DFT results

Compound  Space group  System  Functional  Remark  Surface energy [J/m2]
NiCuSi  F-43m  (110) facet, 9.5 Å film  PET-OMat-S (machine-learned potential)  -  1.38
Ti3NbCN3  R3m  (11-20) surface, 4.5 Å film  PBEsol  -  3.19
Ni2CuSn  Ama2  (010) facet, 9.2 Å film  PBEsol  -  1.42
SnGeS2  Cm  (010) facet, 3.9 Å film  r²SCAN  doubtful: it includes the strain energy of another functional's geometry  0.02
SnO2 (tin dioxide)  P3221  (0001) facet, 8.5 Å film  MACE-MPA-0 (machine-learned potential)  -  0.30
HfTiSi4  C2/m  (001) facet, 6.4 Å film  LDA  doubtful: it includes the strain energy of another functional's geometry  1.96
K2SnTe3  Cmce  (001) facet, 4.4 Å film  MACE-MPA-0 (machine-learned potential)  -  0.14
AgCuAl2  P4mm  (110) facet, 7.9 Å film  PBE+D3  doubtful: it includes the strain energy of another functional's geometry  1.48